Calculated properties

formula & symmetry & system & theory & result & expt. \\
\hline
YAsO4 & Cmcm & - & r²SCAN & shear modulus 35 GPa; Young's modulus 89 GPa & - \\
Cs$_{4}$SiTe$_{4}$ & P$\bar{4}$3m, #215 & (110)-oriented surface & r²SCAN & surface energy 0.08 J/m2 & - \\
Sr2MoO4 & P21/c & - & r2SCAN+U & energy of formation -2.71 eV/atom & - \\
Li5BiO & P212121 & - & r²SCAN & volume 15.3 Å³/atom & - \\
iron molybdenum oxide Fe$_{3}$MoO$_{6}$ & Ia$\bar{3}$, #206 & - & HSE06 & calculated band gap 1.06 eV & - \\
ordered ZnTe$_{0.75}$Se$_{0.25}$ & I$\bar{4}$2m, #121 & - & AFQMC on cohesion (against r2SCAN) & correction by AFQMC to the cohesive energy 0.03 eV per atom & - \\
Nb-Fe-Co compound Nb$_{2}$FeCo & Fm$\bar{3}$m, #225 & - & r²SCAN & density 8.56 g/cm³; energy above competing phases 90 meV/atom; cohesive energy 5.58 eV/atom; states at Fermi level 0.77 per eV per atom & - \\
actinium silver cadmium antimonide AcAgCdSb$_{2}$ & P3m1, #156 & - & r2SCAN+rVV10 & energy of formation -0.64 eV/atom & - \\
YVCo3 & P3m1 & - & r²SCAN & net moment 0.00 μB/atom & - \\
Mg$_{4}$Co$_{4}$MnAl$_{4}$Ge$_{3}$O$_{24}$ & R$\bar{3}$, #148 & - & r²SCAN & net moment 0.00 μB/atom & - \\
AlGeO$_{3}$ & P$\bar{3}$1m, #162 & - & r²SCAN & volume 11.7 Å³/atom & - \\
FeAl2Ge & Immm & - & r²SCAN & energy of formation -0.03 eV/atom & - \\
yttrium bismuth hafnium oxide YBiHfO$_{5}$ & P2$_{1}$/c, #14 & - & r2SCAN+rVV10 & volume 14.1 Å³/atom & - \\
TcCCl$_{7}$ & Amm2, #38 & - & r2SCAN+rVV10 & density 2.32 g/cm³; energy above competing phases 288 meV/atom; cohesive energy 3.04 eV/atom; states at Fermi level 0.51 per eV per atom & - \\
ZnGa$_{2}$S$_{4}$ (zinc thiogallate) & P$\bar{3}$m1, #164 & - & r²SCAN & density 4.02 g/cm³; energy above competing phases 235 meV/atom; cohesive energy 3.37 eV/atom & ZnGa2S4 (I-4): density 3.7 g/cm³ \\
Rb2SnO2S & Cmcm & - & r2SCAN+rVV10 & density 4.46 g/cm³; energy above competing phases -28 meV/atom; cohesive energy 3.98 eV/atom & - \\